First-principles data

In2GaAlSb4 (space group Pmm2), +3% uniaxial strain along [010] | PET-MAD-S 1.6 (machine-learned potential) | strain energy per atom 5.512 meV/atom | applied uniaxial stress (σ > 0 for tension) 1.873 GPa
InYAl4N6 (space group P3m1) | PET-MAD-S 1.6 (machine-learned potential) | volume per atom 12 Å³ per atom
WTiC2 (space group P-6m2) | PBEsol (remark: without LO-TO splitting) | ω_max(Γ) 731 1/cm
PbZnSiSe4 (space group I-4) | r2SCAN | unit cell dimension a 5.482 Å | c-axis lattice parameter 13.53 Å | ρ 5.035 g/cm^3 | average nearest-neighbor distance 2.414 Å